Simulation summary

When ThCr2Si2-type Pd$_{2}$BaAs$_{2}$ [I4/mmm] is calculated with rSCAN, the density of states within about 0.2 eV of the Fermi energy is 0.437 states/eV per atom. When rhombohedral PbSiPAs [R3m] is calculated with DFT (LDA), the density of states within about 0.2 eV of the Fermi energy is 0.291 states/eV per atom and the Fermi velocity averaged over the Fermi surface is 10.19 10⁵ m/s. We ran DFT (LDA) on orthorhombic Ru$_{3}$VZr$_{2}$Si$_{3}$ [Amm2] (+5.4% shear deformation between [100] and [010]) and found that its density of states within about 0.2 eV of the Fermi energy is 0.761 states/eV per atom and its largest local spin magnetic moment μ$_{spin}$ is 0.000 Bohr magnetons. When tetragonal Sn$_{2}$MgCa [P4/mmm] (lattice fixed to that of CaZnSn$_{2}$) is calculated with DFT-PBEsol, the density of states within about 0.2 eV of the Fermi energy is 0.416 states/eV per atom. When trigonal PbSi$_{3}$C$_{2}$Ge$_{2}$ [P3m1] is calculated with TPSS, the density of states within about 0.2 eV of the Fermi energy is 0.160 states/eV per atom. When orthorhombic Pb$_{3}$Ge$_{5}$ [C222] is calculated with DFT-r2SCAN, the density of states within about 0.2 eV of the Fermi energy is 0.454 states/eV per atom. When orthorhombic PdPtSi$_{2}$ [Pmc2$_{1}$] is calculated with DFT-r2SCAN, the density of states within about 0.2 eV of the Fermi energy is 0.234 states/eV per atom. We ran DFT-r2SCAN on tetragonal CoVTaSc [P4mm] (lattice fixed to that of ScTaMnCo) and found that its density of states within about 0.2 eV of the Fermi energy is 0.555 states/eV per atom, its Fermi velocity averaged over the Fermi surface is 3.456 10⁵ m/s, its spin polarization P close to the Fermi level is 24.60 % and its largest local spin magnetic moment μ$_{spin}$ is 1.637 Bohr magnetons. When rhombohedral AlMg [R-3m] is calculated with DFT-PBEsol, the density of states within about 0.2 eV of the Fermi energy is 0.415 states/eV per atom and the Fermi velocity averaged over the Fermi surface is 11.84 10⁵ m/s. When cubic In [Fm-3m] is calculated with DFT-r2SCAN, the density of states within about 0.2 eV of the Fermi energy is 0.444 states/eV per atom, the Fermi velocity averaged over the Fermi surface is 14.98 10⁵ m/s, the elastic tensor component C$_{11}$ is 42.52 GPa, the elastic tensor component C$_{12}$ is 42.76 GPa and the elastic tensor component C$_{44}$ is 7.49 GPa. We ran DFT-PBEsol on a 2D sheet of TiF$_{3}$ (biaxially strained in plane by +2%) and found that its density of states within about 0.2 eV of the Fermi energy is 1.007 states/eV per atom, its spin polarization P close to the Fermi level is 100 % and its largest local spin magnetic moment μ$_{spin}$ is 0.831 Bohr magnetons. When tetragonal VBiLi$_{2}$O$_{6}$ [P4/m] is calculated with DFT (LDA) (remark: doubtful), the density of states within about 0.2 eV of the Fermi energy is 0.096 states/eV per atom.